r²SCAN run on LiCeNi4As4 in Cmmm, No. 65 finished: magnetization M = 0.08 μB/atom
r²SCAN run on Sc2MnH6 in Fm-3m, No. 225 finished: maximum local magnetic moment = 0.24 μ_B, saturation magnetic polarisation Js = 0.11 T, magnitude of the spin polarization at the Fermi level = 59 %, energetic preference for ferromagnetism over the lowest-lying alternative ordering = 25.1 meV per magnetic atom
AFQMC on cohesion (with the RPA's size correction) run on Li4Ca3Si2N6 in C2/m, No. 12 finished: atomisation energy per atom calculated with AFQMC = 4.51 eV/atom, relative correlation contribution to the cohesive energy = 41 %
r²SCAN run on LiNbF6 in P42/m finished: bulk modulus K = 8 GPa